Calculated properties

Compound, Space group, Method, Formation energy from the elements [eV atom⁻¹]
FeBON, P4/nmm, DFT (r2SCAN), -0.59
Li4AgGe, Cmcm, DFT (r2SCAN), -0.28